Calculated properties

Compound & Space group & System & Theory & Remark & Result \\
\hline
PuOsB4 (010) & #65 & 14.1 Å film & optPBE-vdW & not the ground state & electronic density of states near the Fermi level (within about 0.2 eV) 0.948 states/eV per atom; spin polarization near the Fermi level 76.12 %; highest spin magnetic moment among all atomic sites 4.652 μ_B \\
MgScNiCu (110) & #216 & 8.8 Å film & BLYP & - & electronic density of states near the Fermi level (within about 0.2 eV) 0.698 states/eV per atom \\